Calculated properties

- orthorhombic Ge1 Mg1 P2 (space group Fdd2, orthorhombic): GW (G0W0@r2SCAN) onset of strong absorption (10 per μm) 2.995 eV, reflectance at 589 nm 26.93 %, refractive index at 589 nm 3.157, extinction coefficient at 589 nm 0.000, refractive index at 193 nm 2.027, extinction coefficient at 193 nm 2.586